When ordered Rb₀.₈K₀.₂F (I4/m, tetragonal) is calculated with DFT-r2SCAN, the conduction-band effective mass is 0.50 m₀.